{"compound": "Pt6 S1 Se10 Te1", "system": "two-dimensional structure", "method": "HSE", "remark": "doubtful: it includes the strain energy of another functional's geometry", "energy of mixing from Pt3Se5S and Pt3TeSe5 as such sheets [meV/atom]": -0.051}